[r2SCAN+rVV10] slab model of the tetragonal ZrO2 (101) surface (P42/nmc, free-standing, 5 cation layers), Miller indices referred to a 3.6 × 3.6 × 5.2 Å cell, under +3% biaxial strain, clean surfaces (remark: not checked against measurements): in-plane σ_bulk parallel to the 7.41 Å cell edge at the same strain (σ > 0 in tension) = 8.30 GPa, normal stress in the film plane at 90° to the 7.41 Å cell edge for bulk material under identical strain (compression negative) = 3.92 GPa, magnitude of the in-plane shear stress along the 7.41 Å cell edge in the bulk crystal at the same strain = 0.01 GPa
[rev-vdW-DF2] α-cristobalite SiO2(101) with 4.9 single silanols per nm², band of the Si-O stretch of OH bonded to Si (mixed with the motion of the slab's own bonds; the lower in wavenumber of 2 such; one mode per cell) at the reacting site after the step O-H* + SiMe2(NMe2)2 → O-SiMe2(NMe2)* + HNMe2, 1.6 nm² cell (remark: the product may have lower forms): bond length averaged over the stretching bonds = 1.646 Å
[transition-state theory on r2SCAN+rVV10] amorphous phase of MgSiO3, reaction Si-O + NH3 → Si-NH2 + H-O of one molecule with one Si-O bond, one typical site, d(Si–O) = 1.62 Å, ∠Si–O–X = 80°, 128° and 139° to this bond, attacked Si coordination 4 O, leaving O coordination 1 Si + 3 Mg (remark: not checked against measurements; a learned potential made the glass; other bonds change too; the highest of 3 saddles; includes the molecule's move from another atom, where it may react more easily; no tunnelling or back reaction): log10 of the pre-exponential factor in s⁻¹ at 25 °C, including the zero-point contribution = 14.0, log10 of the pre-exponential factor in s⁻¹ at 400 °C, including the zero-point contribution = 13.4, log10 of the pre-exponential factor in s⁻¹ at 900 °C, including the zero-point contribution = 13.2
[DD-r2SCAN] Si2N2O (Cmc21), vacancy–O defect pair (VN–ON), lowest formation energy configuration for each q (remark: the supercell may bias an open shell's anisotropy; not checked against measurements): rate of change of the formation energy with equibiaxial tensile strain in (001), charge -1, Fermi level at the top of the valence band = -150 meV/%, strain derivative of the defect formation energy under uniaxial tension along [100], charge state -1, Fermi level at the VBM = 7 meV/%